Computed values

The reaction H(g) → H(surface) on Ru(10$\bar{1}$0) + 26.2 H/nm² (adsorbed on the bare surface) (lateral cell area of 0.92 nm²) was studied in RPBE//r2SCAN+rVV10 (remark: r2SCAN+rVV10 missed its lab check; r2SCAN+rVV10's magnetism here may be an artefact), where its mean reaction energy between zero coverage and this coverage equals -2.44 eV.
The reaction O(surface) + 1/2 S2(g) → S(surface) + 1/2 O2(g) on initially bare α-Al2O3(0001), after replacing 10.2 O per nm² by S (1.37 nm² cell) was studied in rev-vdW-DF2//r2SCAN+rVV10 (remark: not checked against measurements; a rebuilt layer, which a real surface needn't reach), where its mean reaction energy between zero coverage and this coverage equals 2.38 eV.
The reaction 1/2 H2(g) → H(surface) on Co(0001) + 6.3 H/nm² (adsorbed on the bare surface) (lateral cell area of 0.63 nm²) was studied in RPBE//r2SCAN+rVV10 (remark: r2SCAN+rVV10 missed its lab check), where its mean reaction energy between zero coverage and this coverage equals -0.39 eV and its mean differential reaction energy over the coverage step from 4.8 per nm² to this coverage equals -0.44 eV.
The reaction HF(g) → HF(surface, split or whole) on fluorinated (110) face of rutile-phase GeO$_2$ with, per square nanometer, 5.6 terminal and 5.6 bridging fluorine atoms and an additional 1.9 adsorbed HF (lateral cell area of 1.07 nm²) was studied in r2SCAN+rVV10 (remark: not checked against measurements; sensitive to the slab's thickness), where its mean reaction energy between zero coverage and this coverage equals -0.40 eV and its mean differential reaction energy over the coverage step from 0.9 per nm² to this coverage equals -0.44 eV.
Within rev-vdW-DF2//r2SCAN+rVV10, the reaction 1/2 N2(g) → N(surface) on initially bare Mo(211), after adsorbing 2.1 N per nm² (0.97 nm² cell) (remark: r2SCAN+rVV10 missed its lab check; its electronic state is in doubt; r2SCAN+rVV10's magnetism here may be an artefact) is found to have a mean reaction energy between zero coverage and this coverage of -1.57 eV and a mean differential reaction energy over the coverage step from 1.0 per nm² to this coverage of -1.69 eV.
Within RPBE//r2SCAN+rVV10, the reaction N(surface) + 3 HBr(g) → 3 Br(surface) + NH3(g) on initially bare GaN(10$\bar{1}$0) with 3.0 N per nm² removed and 3 Br put in place of each (lateral cell area of 0.99 nm²) (remark: not checked against measurements; a rebuilt layer, which a real surface needn't reach) is found to have a mean reaction energy between zero coverage and this coverage of -2.71 eV and a mean differential reaction energy over the coverage step from 2.0 per nm² to this coverage of -1.79 eV.
Within RPBE//r2SCAN+rVV10, the reaction H(surface) + 1/2 Br2(g) → Br(surface) + 1/2 H2(g) on Ge(110), with one H on each top Ge atom, after replacing 0.7 H per nm² by Br (1.36 nm² cell) (remark: r2SCAN+rVV10 missed its lab check on metals) is found to have a mean reaction energy between zero coverage and this coverage of -1.11 eV.
Within rev-vdW-DF2//r2SCAN+rVV10, the reaction HCl(g) → HCl(surface, split or whole) on TiO$_2$-terminated (001) surface of tetragonal SrTiO$_3$, bare before adsorbing 0.8 HCl per nm² (lateral cell area of 1.21 nm²) (remark: not checked against measurements) is found to have a mean reaction energy between zero coverage and this coverage of -1.73 eV.
The reaction H2O(g) → O(surface) + H2(g) on initially bare Rh(111), after adsorbing 5.4 O per nm² (0.75 nm² cell) was studied in r2SCAN+rVV10 (remark: this method missed its lab check; r2SCAN+rVV10's magnetism here may be an artefact), where its mean reaction energy between zero coverage and this coverage equals 0.32 eV.
Within rev-vdW-DF2//r2SCAN+rVV10, the reaction 1/2 F2(g) → F(surface) on F-saturated Si(111) (one F bonded to each top Si atom) after 1.7 F per nm² has been adsorbed (lateral cell area of 1.15 nm²) (remark: r2SCAN+rVV10 missed its lab check on metals; a rebuilt layer, which a real surface needn't reach) is found to have a mean reaction energy between zero coverage and this coverage of -3.21 eV.
The reaction HF(g) → F(surface) + 1/2 H2(g) on Ag(111) + 3.5 F/nm² (adsorbed on the bare surface) (lateral cell area of 0.86 nm²) was studied in rev-vdW-DF2//r2SCAN+rVV10 (remark: r2SCAN+rVV10 missed its lab check), where its mean reaction energy between zero coverage and this coverage equals 0.18 eV.
The reaction HCl(g) → HCl(surface, split or whole) on α-quartz SiO2(10-10) with 7.6 vicinal silanols per nm², after adsorbing 0.8 HCl per nm² (lateral cell area of 1.31 nm²) was studied in rev-vdW-DF2//r2SCAN+rVV10 (remark: not checked against measurements), where its mean reaction energy between zero coverage and this coverage equals -0.37 eV.
The reaction F(g) → F(surface) on initially unpassivated 4H-SiC(11$\bar{2}$0) with 22.4 nm⁻² adsorbed F (lateral cell area of 1.07 nm²) was studied in rev-vdW-DF2//r2SCAN+rVV10 (remark: r2SCAN+rVV10 missed its lab check on metals; a rebuilt layer, which a real surface needn't reach), where its mean reaction energy between zero coverage and this coverage equals -5.16 eV.
Within r2SCAN+rVV10, the reaction H2O(g) → O(surface) + H2(g) on Au(111) + 27.5 O/nm² (adsorbed on the bare surface) (lateral cell area of 0.87 nm²) (remark: this method missed its lab check; a rebuilt layer, which a real surface needn't reach) is found to have a mean reaction energy between zero coverage and this coverage of 2.35 eV.
Within HSE06//r2SCAN+rVV10, the reaction O(surface) + F2(g) → 2 F(surface) + 1/2 O2(g) on fluorinated anatase TiO$_2$(101) (5.2 nm⁻² terminal F, 5.2 nm⁻² bridging F) after O→F exchange of 3.4 O nm⁻², 2 F per O (lateral cell area of 1.16 nm²) (remark: not checked against measurements; a rebuilt layer, which a real surface needn't reach) is found to have a mean reaction energy between zero coverage and this coverage of -3.91 eV.
Within rev-vdW-DF2//r2SCAN+rVV10, the reaction 1/2 S2(g) → S(surface) on initially bare CoSi2(111), ending in a Si-Co-Si trilayer, after adsorbing 8.2 S per nm² (1.10 nm² cell) (remark: not checked against measurements; a rebuilt layer, which a real surface needn't reach) is found to have a mean reaction energy between zero coverage and this coverage of -1.98 eV and a mean differential reaction energy over the coverage step from 3.6 per nm² to this coverage of -2.02 eV.
Within HSE06//r2SCAN+rVV10, the reaction HCl(g) → HCl(surface, split or whole) on amorphous Si$_2$N$_2$O functionalized with 1.7 NH$_2$, 3.4 OH and 3.4 NH nm⁻², plus 5.1 adsorbed HCl nm⁻² (lateral cell area of 1.18 nm²) (remark: not checked against measurements; a rebuilt layer, which a real surface needn't reach; its edge-sharing tetrahedra may be unusually reactive; one patch of a glass that a learned potential made; the starting surface has a lower form) is found to have a mean reaction energy between zero coverage and this coverage of -1.01 eV and a mean differential reaction energy over the coverage step from 3.4 per nm² to this coverage of -0.76 eV.
The reaction 1/2 H2(g) → H(surface) on H/GaAs(110) with 5.9 H atoms nm⁻² adsorbed on the originally clean surface (lateral cell area of 1.35 nm²) was studied in HSE06//r2SCAN+rVV10 (remark: r2SCAN+rVV10 missed its lab check on metals), where its mean reaction energy between zero coverage and this coverage equals -0.12 eV and its mean differential reaction energy over the coverage step from 4.4 per nm² to this coverage equals -0.10 eV.
Within RPBE//r2SCAN+rVV10, the reaction H2O(g) → O(surface) + H2(g) on initially bare Ir(100), after adsorbing 13.6 O per nm² (1.18 nm² cell) (remark: r2SCAN+rVV10 missed its lab check) is found to have a mean reaction energy between zero coverage and this coverage of 1.09 eV.
The reaction N(g) → N(surface) on W(110) + 10.6 N/nm² (adsorbed on the bare surface) (lateral cell area of 0.85 nm²) was studied in RPBE//r2SCAN+rVV10 (remark: r2SCAN+rVV10 missed its lab check; a rebuilt layer, which a real surface needn't reach), where its mean reaction energy between zero coverage and this coverage equals -6.24 eV.
The reaction O(surface) + Cl2(g) → 2 Cl(surface) + 1/2 O2(g) on initially bare WO$_3$(001) (monoclinic phase), 0.9 O/nm² exchanged, 2 Cl in for every O out (lateral cell area of 1.08 nm²) was studied in RPBE//r2SCAN+rVV10 (remark: not checked against measurements), where its mean reaction energy between zero coverage and this coverage equals 1.13 eV.
The reaction HCl(g) → HCl(surface, split or whole) on β-Si$_3$N$_4$(0001) surface with OH and NH densities of 6.0 and 6.0 per nm², after 0.7 HCl per nm² were adsorbed (lateral cell area of 1.50 nm²) was studied in HSE06//r2SCAN+rVV10 (remark: not checked against measurements; the starting surface has a lower form), where its mean reaction energy between zero coverage and this coverage equals -0.29 eV.
Within r2SCAN+rVV10, the reaction H2O(g) → O(surface) + H2(g) on O-covered cubic TaN(100) at a coverage of 5.2 O atoms/nm², starting from the clean surface (lateral cell area of 0.77 nm²) (remark: not checked against measurements; a rebuilt layer, which a real surface needn't reach; the starting surface has a lower form) is found to have a mean reaction energy between zero coverage and this coverage of -1.89 eV.
The reaction 1/2 Br2(g) → Br(surface) on initially bare InP(110), after adsorbing 16.3 Br per nm² (1.47 nm² cell) was studied in RPBE//r2SCAN+rVV10 (remark: r2SCAN+rVV10 missed its lab check on metals; a lower structure may exist; a rebuilt layer, which a real surface needn't reach), where its mean reaction energy between zero coverage and this coverage equals -0.78 eV and its mean differential reaction energy over the coverage step from 12.2 per nm² to this coverage equals -0.25 eV.
The reaction O(surface) + 2 HBr(g) → 2 Br(surface) + H2O(g) on originally adsorbate-free bixbyite Y$_2$O$_3$(111) following oxygen-to-bromine exchange (0.5 O removed per nm², 2 Br added per O removed) (lateral cell area of 1.94 nm²) was studied in RPBE//r2SCAN+rVV10 (remark: not checked against measurements), where its mean reaction energy between zero coverage and this coverage equals -2.99 eV.
Within RPBE//r2SCAN+rVV10, the reaction OH(surface) + 1/2 Br2(g) → Br(surface) + 1/2 O2(g) + 1/2 H2(g) on MgO(111) pre-hydroxylated to 13.1 bridging OH/nm², with 6.6 OH/nm² subsequently displaced by Br (lateral cell area of 0.92 nm²) (remark: not checked against measurements; a rebuilt layer, which a real surface needn't reach) is found to have a mean reaction energy between zero coverage and this coverage of 2.08 eV.